First-principles data

interstitial O near the interface of SiO2 on Si0.75Ge0.25(001) strained to Si, 3.7 Å into the amorphous SiO2 from interface 2, bonded to 1 O + 1 Si at charge 0, bonded to 2 Si at charge -2 by TASK (remark: one site in one model; the defect moves or rebonds away from this site; its depth differs with its charge; the same calculation in HSE06 missed its lab check) → transition level above valence band of Si0.75Ge0.25 (-1/-2) 0.24 eV
a Si vacancy near the interface of HfO2/SiO2 on Si0.75Ge0.25(001) strained to Si, 1.6 Å into the Si0.75Ge0.25 from interface 4, the lower (001) face of Si0.75Ge0.25 against SiO2, at a site bonded to 4 Si by HSE06 (remark: one site in one model; includes a wider rearrangement of the stack; not converged with the cell's size; this method missed its lab check) → transition level above valence band of Si0.75Ge0.25 (0/-1) 0.46 eV, transition level below conduction band of Si0.75Ge0.25 (0/-1) 0.45 eV, transition level above valence band of amorphous HfO2 (0/-1) 3.96 eV, transition level below conduction band of amorphous HfO2 (0/-1) 1.59 eV, transition level above valence band of amorphous SiO2 (0/-1) 4.53 eV, transition level below conduction band of amorphous SiO2 (0/-1) 2.94 eV
Au on Si's site near the interface of pseudomorphic Si0.75Ge0.25 on Si(001), 2.1 Å into the Si0.75Ge0.25 from interface 1, at a site bonded to 4 Si by TASK (remark: one site in one model) → transition level above valence band of Si0.75Ge0.25 (0/-1) 0.24 eV